{"formula": "Si (Fd-3m) substitutionally doped with 1.5×10²¹ cm⁻³ Zn (3.12 at.%)", "case": "periodic array of neutral dopants, at the undoped r2SCAN lattice, no spin-orbit coupling", "xc": "HSE06 on r²SCAN geometries", "remark": "not checked against measurements", "VBM shift upon doping, with host-core alignment [eV]": 0.508, "valence-band-edge spectral weight after doping [%]": 67, "Zn character of the VBM [%]": 11, "ΔEC on doping (host-core aligned) [eV]": 0.142, "fraction of spectral weight preserved at the conduction band edge [%]": 97, "projection of the CBM state onto Zn [%]": 2.6}
{"formula": "F-43m phase of GaSb with Mg-for-Ga substitution at 6.25% of the Ga positions (doping level 1.1×10²¹ cm⁻³)", "case": "periodic array of neutral dopants, at the undoped r2SCAN+rVV10 lattice, no spin-orbit coupling", "xc": "HSE06 on r²SCAN geometries", "remark": "not checked against measurements", "VBM shift upon doping, with host-core alignment [eV]": 0.090, "valence-band-edge spectral weight after doping [%]": 98, "Mg character of the VBM [%]": 0.5, "ΔEC on doping (host-core aligned) [eV]": 0.139, "fraction of spectral weight preserved at the conduction band edge [%]": 86, "projection of the CBM state onto Mg [%]": 0.2}
{"formula": "ZnSe:Al (F-43m, N_Al = 3.4×10²⁰ cm⁻³, 1.56% of Zn sites)", "case": "periodic array of neutral dopants, at the undoped r2SCAN lattice, no spin-orbit coupling", "xc": "r²SCAN", "remark": "not checked against measurements", "VBM shift upon doping, with host-core alignment [eV]": -0.025, "valence-band-edge spectral weight after doping [%]": 97, "Al character of the VBM [%]": 0.0, "ΔEC on doping (host-core aligned) [eV]": -0.037, "fraction of spectral weight preserved at the conduction band edge [%]": 99, "projection of the CBM state onto Al [%]": 1.0}
{"formula": "BAs:Ge (F-43m, N_Ge = 5.7×10²⁰ cm⁻³, 1.56% of B sites)", "case": "periodic array of neutral dopants, at the undoped r2SCAN lattice, no spin-orbit coupling", "xc": "LAK on r²SCAN geometries", "remark": "not checked against measurements", "VBM shift upon doping, with host-core alignment [eV]": -0.018, "valence-band-edge spectral weight after doping [%]": 99, "Ge character of the VBM [%]": 0.9, "ΔEC on doping (host-core aligned) [eV]": -0.068, "fraction of spectral weight preserved at the conduction band edge [%]": 98, "projection of the CBM state onto Ge [%]": 3.2}
{"formula": "GaAlAs₂ (space group P-4m2) in which Te replaces 1.56% of the As atoms (3.4×10²⁰ cm⁻³)", "case": "ordered alloy, periodic array of neutral dopants, at the undoped r2SCAN lattice, no spin-orbit coupling", "xc": "r²SCAN", "remark": "not checked against measurements", "VBM shift upon doping, with host-core alignment [eV]": -0.026, "valence-band-edge spectral weight after doping [%]": 99, "Te character of the VBM [%]": 1.1, "ΔEC on doping (host-core aligned) [eV]": -0.026, "fraction of spectral weight preserved at the conduction band edge [%]": 99, "projection of the CBM state onto Te [%]": 0.9}
{"formula": "ZnSe:Br (F-43m, N_Br = 6.9×10²⁰ cm⁻³, 3.12% of Se sites)", "case": "periodic array of neutral dopants, at the undoped r2SCAN lattice, no spin-orbit coupling", "xc": "LAK on r²SCAN geometries", "remark": "not checked against measurements", "VBM shift upon doping, with host-core alignment [eV]": -0.063, "valence-band-edge spectral weight after doping [%]": 97, "Br character of the VBM [%]": 0.8, "ΔEC on doping (host-core aligned) [eV]": -0.071, "fraction of spectral weight preserved at the conduction band edge [%]": 99, "projection of the CBM state onto Br [%]": 1.2}
{"formula": "F-43m phase of BAs with C-for-B substitution at 3.12% of the B positions (doping level 1.1×10²¹ cm⁻³)", "case": "periodic array of neutral dopants, at the undoped r2SCAN lattice, no spin-orbit coupling", "xc": "HSE06 on r²SCAN geometries", "remark": "not checked against measurements", "VBM shift upon doping, with host-core alignment [eV]": -0.063, "valence-band-edge spectral weight after doping [%]": 99, "C character of the VBM [%]": 1.5, "ΔEC on doping (host-core aligned) [eV]": -0.132, "fraction of spectral weight preserved at the conduction band edge [%]": 92, "projection of the CBM state onto C [%]": 6.0}
{"formula": "Pb-substituted 3C-SiC (F-43m, 1.56% of the Si sublattice, dopant concentration 7.6×10²⁰ cm⁻³)", "case": "periodic array of neutral dopants, at the undoped r2SCAN lattice, no spin-orbit coupling", "xc": "r²SCAN", "remark": "not checked against measurements", "VBM shift upon doping, with host-core alignment [eV]": 0.042, "valence-band-edge spectral weight after doping [%]": 86, "Pb character of the VBM [%]": 3.6, "ΔEC on doping (host-core aligned) [eV]": 0.032, "fraction of spectral weight preserved at the conduction band edge [%]": 98, "projection of the CBM state onto Pb [%]": 1.5}
{"formula": "F-43m phase of GaSb with Ge-for-Ga substitution at 6.25% of the Ga positions (doping level 1.1×10²¹ cm⁻³)", "case": "periodic array of neutral dopants, at the undoped r2SCAN+rVV10 lattice, no spin-orbit coupling", "xc": "TASK on r²SCAN geometries", "remark": "not checked against measurements", "VBM shift upon doping, with host-core alignment [eV]": -0.063, "valence-band-edge spectral weight after doping [%]": 99, "Ge character of the VBM [%]": 1.1, "ΔEC on doping (host-core aligned) [eV]": -0.313, "fraction of spectral weight preserved at the conduction band edge [%]": 80, "projection of the CBM state onto Ge [%]": 9.2}
{"formula": "2H-MoSe2 (P63/mmc) with Cl on 1.56% of the Se sites (5.0×10²⁰ cm⁻³)", "case": "bulk layered crystal, periodic array of neutral dopants, at the undoped r2SCAN+rVV10 lattice, site symmetry 3m, no spin-orbit coupling", "xc": "TASK on r²SCAN+rVV10 geometries", "remark": "not checked against measurements; another form is close in energy, and other methods may prefer it; its carriers are neither clearly free nor bound", "VBM shift upon doping, with host-core alignment [eV]": -0.017, "valence-band-edge spectral weight after doping [%]": 99, "Cl character of the VBM [%]": 0.2, "exchange splitting of the valence band maximum (minority minus majority spin) [eV]": 0.029}
{"formula": "4H-SiC (P63mc) with Bi on 0.781% of the Si sites (3.8×10²⁰ cm⁻³)", "case": "periodic array of neutral dopants, site beside 4 C (quasi-cubic), at the undoped r2SCAN lattice, site symmetry 3m, no spin-orbit coupling", "xc": "LAK on r²SCAN geometries", "remark": "not checked against measurements; another form is close in energy, and other methods may prefer it", "VBM shift upon doping, with host-core alignment [eV]": -0.003, "valence-band-edge spectral weight after doping [%]": 98, "Bi character of the VBM [%]": 0.6, "exchange splitting of the valence band maximum (minority minus majority spin) [eV]": 0.008, "ΔEC on doping (host-core aligned) [eV]": -0.007, "fraction of spectral weight preserved at the conduction band edge [%]": 83}
{"formula": "V-substituted β-Ga₂O₃ (C2/m, V on Ga sites, V/(V+Ga) = 8.33 at.%, 3.2×10²¹ cm⁻³)", "case": "periodic array of neutral dopants, site beside 6 O, at the undoped r2SCAN lattice, no spin-orbit coupling", "xc": "TASK on r²SCAN geometries", "remark": "not checked against measurements", "VBM shift upon doping, with host-core alignment [eV]": -0.030, "valence-band-edge spectral weight after doping [%]": 98, "V character of the VBM [%]": 0.3, "exchange splitting of the valence band maximum (minority minus majority spin) [eV]": -0.012, "ΔEC on doping (host-core aligned) [eV]": 0.231, "fraction of spectral weight preserved at the conduction band edge [%]": 95}